Simulation summary

Compound & Symmetry & System & Method & Calculated energy gap [eV] \\
\hline
L10 MnPd & P4/mmm & -0.75% uniaxial strain along [110] & PBEsol+DMFT & 0.00 \\
MgTi$_{4}$SnC$_{2}$ & #187 & - & mBEEF & 0.00 \\
rubidium silver bismuth chloride & #225 & - & PBE0@PBE & 3.55 \\
ZrAuCu$_{2}$ & #25 & - & WC & 0.00 \\